Calculated properties

When an isolated slab with 6 metal-atom layers built from bulk P21/c ZrO2 in the (-111) orientation (no surface passivation, Mg incorporated on Zr sites of the uppermost cation layer, 1 per 44 Å² cell along with 1 oxygen vacancy) is calculated with r2SCAN+rVV10 (remark: not checked against measurements), the mean effective coordination number of Mg is 3.9, the mean bond length of Mg is 2.030 Å, the mean Bader charge of Mg is 1.70 e, the shortest distance from Mg to O vacancy is 2.39 Å and the mean change in the bond vectors far from the dopants is 0.01 Å.